crystal  space group  case  method  remark  result
a shorted capacitor of polar (Pca21) Hf0.5Zr0.5O2 (001) between O-ended IrO2(100) electrodes  -  8 cation planes thick, ordered alloy, rutile IrO2 strained to fit the film, abrupt single-domain model, polarization counted from cubic fluorite  r2SCAN+rVV10  not checked against measurements  lower principal strain of the electrode to fit the film (positive if tensile) -4.7 %; higher principal strain of the electrode to fit the film (positive if tensile) -2.9 %
aqueous Si-N bond rupture in the Si(OSiH3)(NH2)2-NHSiH3 cluster model of Si oxynitride with HF as the etching species  -  associative pathway, 3 additional explicit waters, etchant concentration 1 mol/L  ωB97M-V/SMD//B3LYP-D4  this method missed its lab check  Gibbs energy of the reactant complex relative to the separated reactants (25 °C) 13.2 kJ/mol; Gibbs energy of the first transition state relative to the separated reactants (Si-F forms, 25 °C) 15.4 kJ/mol; Gibbs energy of the first intermediate relative to the separated reactants (adduct, 25 °C) -41.8 kJ/mol; Gibbs energy of the second transition state relative to the separated reactants (Si-O forms and 2 H transfers, 25 °C) 26.6 kJ/mol; Gibbs energy of the second intermediate relative to the separated reactants (adduct, 25 °C) -62.1 kJ/mol; Gibbs energy of the third intermediate relative to the separated reactants (adduct, 25 °C) -21.0 kJ/mol
wurtzite AlN  P63mc  Ti on Al's site, in its lowest form at each charge  DD-r2SCAN  not checked against measurements  transition level above valence band (0/-1) 5.40 eV; pressure coefficient of the transition level's height above the valence band (0/-1) 18 meV/GPa; pressure coefficient of the transition level's depth below the conduction band (0/-1) 26 meV/GPa
wurtzite GaN  -  V_N, charge +2, spin 1/2, about C3v symmetry, nucleus: Ga with 3 N at 1.89 to 1.90 Å, with the most spin, mean of 3 alike  DFT-HSE06  this charge is never the stable one  quadrupole coupling eQVzz/h of ⁶⁹Ga 84.0 MHz; field-gradient asymmetry η 0.04; net spin on the atom (in its Voronoi cell) 0.164 electrons; net s spin on the atom (in its PAW sphere) 0.005 electrons; net p spin on the atom (in its PAW sphere) 0.039 electrons; net d spin on the atom (in its PAW sphere) 0.007 electrons
polar orthorhombic ZrO2 with Sn substituting for 6.25% of the cations  -  zero stress, single Zr30Sn2O64 SQS, homogeneous polarization switching via the tetragonal phase  r2SCAN+rVV10  -  mean travel of the anions relative to the cations 0.560 Å; effective charge of an anion over its travel -1.96 e
rutile polymorph of TiO2  -  (101)-oriented film fully strained on RuO2, P21/c symmetry, axes of the ideal rutile cell, monodomain at 0 K and fixed strain  r2SCAN+rVV10 with PBEsol's Born charges and ε∞  this method missed its lab check; functionals disagree over twofold along one direction; undoped rutile TiO2 comes out much too soft  mean static permittivity 224; static permittivity normal to the film 318; static permittivity along a 233; static permittivity along b 154; static permittivity along c 286
an isolated pair of neutral Ne and Sc atoms  -  lowest electronic state found, relative to the separate atoms  scalar-relativistic MP2  not checked against measurements  interaction energy (0.9 Å apart) 70.61 eV; interaction energy (1 Å apart) 48.23 eV; interaction energy (1.1 Å apart) 32.68 eV; interaction energy (1.2 Å apart) 21.71 eV; interaction energy (1.3 Å apart) 14.19 eV; interaction energy (1.4 Å apart) 9.201 eV
the Σ41 (443)[1-10] symmetric tilt grain boundary in diamond-cubic Si  -  -  DFT-PBEsol  not checked against measurements  grain boundary energy 0.408 J/m²
clean (110) surface of tungsten  -  tris(dimethylamino)silane adsorbed on a full inhibitor layer of aniline (bound by aniline → C6H6N* + ½ H2; 2.0 per nm²), less one molecule per cell,, A = 1.48 nm² per cell  rev-vdW-DF2//r2SCAN+rVV10  not checked against measurements  molecular adsorption energy (negative if bound) -1.38 eV
Al  Fm-3m  Ti on Al's site at the coherent twin boundary on (111)  r2SCAN (VASP)  -  relaxation volume (far from the fault) 1.0 Å³
bare Mo(110)  -  reaction Mo(C6H6)2 → C12H11Mo* + H* (by C-H scission) at a full inhibitor layer of acetic acid (bound by AcOH → C2H3O* + O* + ½ H2; 3.9 per nm²), 1.54 nm² cell, gas at 10 Pa  transition-state theory on r2SCAN+rVV10  not checked against measurements; a structure isn't fully relaxed; the top may be a constrained point on the way into the layer; with estimated vibrations  log10 of the reaction probability per collision (250 °C) -14.9
one N atom replacing one O atom in amorphous In-Zn oxide (In:Zn atomic ratio 1:1)  -  -  DFT-HSE06  a learned potential made the glass; not checked against measurements, and a related check on crystals missed; a single hole may be bound too weakly  standard deviation over sites of the transition level (+1/0) 0.43 eV; standard deviation over sites of the transition level (0/-1) 0.27 eV; standard deviation over sites of the transition level above valence band (+1/0) 0.46 eV; standard deviation over sites of the transition level above valence band (0/-1) 0.31 eV
clean Y2O3(111), bixbyite (D5_3) structure  -  reaction Y* + Al(CH3)3(g) → [1 Al in Y's place]* + Y(CH3)3(g) at a top Y atom (originally bonded to 5 O), surface area of 1.94 nm² per cell  ωB97M-V//r2SCAN+rVV10  not checked against measurements  reaction energy of the conversion 3.57 eV
cubic InP  F-43m  B_In, with 1 × 10²⁰ cm⁻³ of charge-neutral defects  PBEsol (partly with r2SCAN force constants) + T-matrix and Boltzmann transport  the same calculation in r2SCAN missed its lab check  mean phonon-defect scattering rate from the force-constant change alone (0.5 THz) 0.051 ns⁻¹; mean phonon-defect scattering rate from the force-constant change alone (1 THz) 1.4 ns⁻¹; mean phonon-defect scattering rate from the force-constant change alone (1.5 THz) 17 ns⁻¹; mean phonon-defect scattering rate from the force-constant change alone (2 THz) 64 ns⁻¹; mean phonon-defect scattering rate from the force-constant change alone (3 THz) 62 ns⁻¹
gas-phase formation of the bare Zn⁺ ion via e⁻ + Zn(OH) → Zn⁺ + OH + 2e⁻  -  -  r2SCAN-D4//ωB97X-D3(BJ)  not checked against measurements  thermochemical threshold energy at 0 K 11.35 eV
F2 adsorbed on hydroxylated α-Al2O3(0001), with 15.3 bridging OH per nm²  -  coverage 0.73 per nm², reacted: split into F (on O) and HF (with H from the surface, unbound), 1 F-F bond opened  rev-vdW-DF2//r2SCAN+rVV10  not checked against measurements  reactive adsorption energy from the gas (negative if exothermic) -2.29 eV